When the Ni<sub>B</sub> defect in cubic boron arsenide (defect charge of +1) is calculated with DFT (PBEsol) (remark: rough, as its electronic state depends on the k-points; the force constants are rough; sensitive to a small gap between the defect's levels), the on-site force constant of Ni along the softest direction is 12.7 eV/Å², the on-site force constant of Ni along the intermediate principal axis is 12.8 eV/Å² and the largest eigenvalue of the on-site force-constant matrix of Ni is 21.7 eV/Å².